DFT results

According to r2SCAN, YbOsB2 in Pnma, no. 62 has a sizes of spin moments (with spin-orbit coupling, Yb) of 0.13 μB.
According to r2SCAN+rVV10, Ba3Ce2PaP6 in C2/m has a sizes of spin moments (with spin-orbit coupling, Ce) of 0.57 μB and a net spin moment (with spin-orbit coupling) of 0.97 μB per formula unit.
At the r2SCAN level, CrPd6Pt in P4/mmm, no. 123 shows a sizes of spin moments (with spin-orbit coupling, Cr) of 3.29 μB and a sizes of spin moments (with spin-orbit coupling, Pt) of 0.24 μB.
According to r2SCAN+U, Mn2Fe3Sb(PO4)6 in R3 has a sizes of spin moments (with spin-orbit coupling, Mn) of 4.32 μB, a sizes of spin moments (with spin-orbit coupling, Fe) of 4.02 μB and a net spin moment (with spin-orbit coupling) of 5.00 μB per formula unit.
At the r2SCAN+rVV10 level, cerium diantimonide in Cmce, no. 64 shows a sizes of spin moments (with spin-orbit coupling, Ce) of 0.82 μB and a net spin moment (with spin-orbit coupling) of 0.76 μB per formula unit.
At the r2SCAN level, Ni4IrPt5 in P4/mmm shows a sizes of spin moments (with spin-orbit coupling, Ni) of 0.89 μB, a sizes of spin moments (with spin-orbit coupling, Ir) of 0.13 μB and a net spin moment (with spin-orbit coupling) of 4.56 μB per formula unit.
According to r2SCAN+U, SrNpO3 in Imma, no. 74 has a sizes of spin moments (with spin-orbit coupling, Np) of 2.47 μB.
At the r2SCAN+U+rVV10 level, NaPb2CrCl8 in P2/m shows a sizes of spin moments (with spin-orbit coupling, Cr) of 2.75 μB.
According to r2SCAN, Na4MnPu3S8 in R-3m, no. 166 has a sizes of spin moments (with spin-orbit coupling, Mn) of 4.44 μB, a sizes of spin moments (with spin-orbit coupling, Pu) of 4.30 μB and a net spin moment (with spin-orbit coupling) of 8.56 μB per formula unit.
According to r2SCAN, Ti2CoPt2CuZn2 in P-4m2 has a sizes of spin moments (with spin-orbit coupling, Co) of 1.67 μB.
At the r2SCAN+rVV10 level, TaVSe3 in C2/m, no. 12 shows a sizes of spin moments (with spin-orbit coupling, V) of 1.37 μB.
According to r2SCAN, LiAgPuF6 in P-31c, no. 163 has a sizes of spin moments (with spin-orbit coupling, Pu) of 3.37 μB and a net spin moment (with spin-orbit coupling) of 3.86 μB per formula unit.
According to r2SCAN+rVV10, CsHg2VCl8 in P-1, no. 2 has a sizes of spin moments (with spin-orbit coupling, V) of 1.69 μB.
At the r2SCAN level, Hf2MoCr3 in R-3m shows a sizes of spin moments (with spin-orbit coupling, Mo) of 0.16 μB.
At the r2SCAN+rVV10 level, Hg2Cr2TiS6 in C2/m, no. 12 shows a sizes of spin moments (with spin-orbit coupling, Cr) of 2.58 μB.
According to r2SCAN+U, Na3Sr2WO6 in C2/m, no. 12 has a sizes of spin moments (with spin-orbit coupling, W) of 0.42 μB.
At the r2SCAN+rVV10 level, Na2GaPuBr6 in R3, no. 146 shows a sizes of spin moments (with spin-orbit coupling, Pu) of 4.64 μB and a net spin moment (with spin-orbit coupling) of 4.86 μB per formula unit.
At the r2SCAN level, Na2Ca3PaS6 in C2/m, no. 12 shows a sizes of spin moments (with spin-orbit coupling, Pa) of 0.87 μB and a net spin moment (with spin-orbit coupling) of 0.93 μB per formula unit.
According to r2SCAN+U, Fr2CeCuCl6 in Fm-3m, no. 225 has a sizes of spin moments (with spin-orbit coupling, Ce) of 0.99 μB and a net spin moment (with spin-orbit coupling) of 0.99 μB per formula unit.
According to r2SCAN, LiPuAs2 in Pm, no. 6 has a sizes of spin moments (with spin-orbit coupling, Pu) of 4.58 μB.
According to r2SCAN, AgMnPuO6 in P-31c has a sizes of spin moments (with spin-orbit coupling, Mn) of 2.41 μB, a sizes of spin moments (with spin-orbit coupling, Pu) of 1.23 μB and a net spin moment (with spin-orbit coupling) of 3.93 μB per formula unit.
According to r2SCAN+U+rVV10, MnPaI6 in C2/m, no. 12 has a sizes of spin moments (with spin-orbit coupling, Mn) of 4.61 μB, a sizes of spin moments (with spin-orbit coupling, Pa) of 0.98 μB and a net spin moment (with spin-orbit coupling) of 5.93 μB per formula unit.
According to r2SCAN, CrPt5 in Cmmm, no. 65 has a sizes of spin moments (with spin-orbit coupling, Cr) of 2.99 μB.
According to r2SCAN+rVV10, BaSr2SnN in P4/mmm, no. 123 has a sizes of spin moments (with spin-orbit coupling, N) of 0.35 μB and a net spin moment (with spin-orbit coupling) of 0.33 μB per formula unit.
At the r2SCAN level, Fe3RhPt6 in P21/m, no. 11 shows a sizes of spin moments (with spin-orbit coupling, Fe) of 3.39 μB, a sizes of spin moments (with spin-orbit coupling, Rh) of 0.97 μB and a net spin moment (with spin-orbit coupling) of 13.18 μB per formula unit.
According to r2SCAN+rVV10, Li2CaNpTe4 in P2/m, no. 10 has a sizes of spin moments (with spin-orbit coupling, Np) of 3.14 μB.
At the r2SCAN level, CrPuO4(OH)2 in P-1 shows a sizes of spin moments (with spin-orbit coupling, Cr) of 2.16 μB, a sizes of spin moments (with spin-orbit coupling, Pu) of 1.41 μB and a net spin moment (with spin-orbit coupling) of 3.94 μB per formula unit.
At the r2SCAN level, EuReH9 in P63/mmc, no. 194 shows a sizes of spin moments (with spin-orbit coupling, Eu) of 6.73 μB and a net spin moment (with spin-orbit coupling) of 6.98 μB per formula unit.
According to r2SCAN, VFePt in Cmcm, no. 63 has a sizes of spin moments (with spin-orbit coupling, V) of 1.72 μB and a sizes of spin moments (with spin-orbit coupling, Fe) of 2.97 μB.
At the r2SCAN level, Sr2NpTiO6 in C2/m, no. 12 shows a sizes of spin moments (with spin-orbit coupling, Np) of 2.38 μB.
At the r2SCAN level, ThFe2SiC in Cmcm shows a sizes of spin moments (with spin-orbit coupling, Fe) of 2.26 μB.
According to r2SCAN, TiNiRuPt in Pmmm, no. 47 has a sizes of spin moments (with spin-orbit coupling, Ni) of 0.33 μB, a sizes of spin moments (with spin-orbit coupling, Ru) of 0.24 μB and a net spin moment (with spin-orbit coupling) of 0.51 μB per formula unit.